* ilmenite-type ZnGeO3 (#148): r²SCAN Fröhlich coupling constant αh 4.1, electron Fröhlich coupling constant 1.2
* Ca4As2S (#122): r²SCAN powder SHG coefficient 3.31 pm/V, max. d_SHG (all polarizations parallel) 4.52 pm/V, Miller δ 0.014 pm/V
* MnPtS4 (#12): r2SCAN+rVV10 (remark: without LO-TO splitting) top zone-centre optical mode 360 cm⁻¹
* BaSrInSbO6 (F-43m): HSE high-frequency dielectric constant ε∞ 3.85, RI 1.96, double refraction 0.000, sub-bandgap reflectance 0.106, electronic dipole polarizability 16.2 Å³ per formula unit
* AgAuIn2O4 (#187), at T = 600 K: r²SCAN κL along a in a single 100 nm grain 5.5 W/(m K), b-axis κph within one 100 nm crystallite 5.5 W/(m K), c-axis lattice thermal conductivity of a single 100 nm grain 5.6 W/(m K)
* Y3GaO6 (#36): r²SCAN temperature coefficient of the valence band edge at room temperature (fixed lattice) 0.40 meV/K, zero-point renormalization of the valence band maximum at fixed lattice parameters 306 meV, fixed-lattice ΔE_VBM(300 K) 371 meV
* Sr6CdHf(BO3)6 (#148), at T = 600 K: r²SCAN κL along a in a single 100 nm grain 0.94 W/(m K), b-axis κph within one 100 nm crystallite 0.94 W/(m K), c-axis lattice thermal conductivity of a single 100 nm grain 1.1 W/(m K)
* Zr3RhIrIn3 (#174): r²SCAN electron-phonon coupling strength 0.27, percentage of the electron-phonon coupling constant λ from the three lowest branches 22 %, critical temperature for superconductivity 0.00 K, superconducting Tc from anisotropic theory 0.00 K, electronic heat capacity coefficient renormalised by electron-phonon coupling 8.1 mJ/(K² mol of formula units), total density of states at EF (spin up + spin down) 0.34 per eV per atom